PBE gives TaNbN (space group P3m1, trigonal) an in-plane ρ_0 × λ (⊥ c) of 10.75 10⁻¹⁶ Ω m², a Poisson's ratio (Voigt–Reuss–Hill average) of 0.294, a longitudinal acoustic velocity (polycrystalline average) of 5.948 km s⁻¹, a polycrystalline shear wave velocity of 3.214 km s⁻¹ and a Debye temperature derived from elastic moduli of 446.6 K.
PBE predicts that PtSb (space group P63/mmc) (on the lattice of PtBi) has an in-plane ρ_0 × λ (⊥ c) of 9.670 10⁻¹⁶ Ω m² and a c-axis resistivity–mean free path product of 12.36 10⁻¹⁶ Ω m².
PBE gives RhAl2Ni (space group P3m1) an in-plane ρ_0 × λ (⊥ c) of 7.785 10⁻¹⁶ Ω m² and a c-axis resistivity–mean free path product of 19.05 10⁻¹⁶ Ω m².
PBEsol gives AgBi (space group P4/mmm) an in-plane ρ_0 × λ (⊥ c) of 8.967 10⁻¹⁶ Ω m² and a c-axis resistivity–mean free path product of 11.94 10⁻¹⁶ Ω m².